Calculated properties

* gaseous Cu(nacnac)(NH3), name: ammine(N,N'-dimethyl-2,4-pentanediiminato)copper: ωB97X-D3(BJ) shortest centre–ligand Cu–N bond distance 1.949 Å, longest Cu(center)–N(ligand) distance 2.047 Å, N-Cu-N bond angle (min.) 103 degrees, largest N–Cu–N bond angle 131 degrees